Computed values

compound & case & functional & result \\
\hline
saddle point for the gas-phase WH$_3$Cl$_2$ + SiH$_4$ → WH$_4$Cl + SiH$_3$Cl ligand-exchange reaction & on the doublet potential energy surface & ωB97X-D3(BJ) & W-Cl distance (breaking bond) 2.48 Å; W-Cl Mayer bond order (breaking bond) 0.47; Si-H distance (breaking bond) 2.17 Å; Si-H Mayer bond order (breaking bond) 0.16; W-H distance (forming bond) 1.73 Å; W-H Mayer bond order (forming bond) 0.74 \\
the transition state of the gas-phase protolysis WCl5 + HBr → WBrCl4 + HCl & doublet path & ωB97X-D3(BJ) & W-Cl distance (breaking bond) 2.49 Å; W-Cl Mayer bond order (breaking bond) 0.64; H-Br distance (breaking bond) 1.65 Å; H-Br Mayer bond order (breaking bond) 0.54; W-Br distance (forming bond) 2.68 Å; W-Br Mayer bond order (forming bond) 0.56 \\